Calculated properties

trigonal Ba2Ca2O2SeTe [P3m1, no. 156]; HISS; theoretical VBM–CBM gap: 3.27 eV